When C2N2NbTa3 [P-6m2] is calculated with PBEsol, the DOS near EF (about ±0.2 eV) is 0.507 states/eV per atom, the modulus of rigidity (Hill average) is 193.8 GPa, the Young's modulus E in the Hill approximation is 485.0 GPa, the elastic constant C11 is 584.1 GPa, the elastic constant C12 is 206.7 GPa and the elastic constant C13 is 132.0 GPa.